Computed values

We ran r²SCAN on SbBO4 (space group I41/amd) and found that its formation energy is -1.79 eV per atom.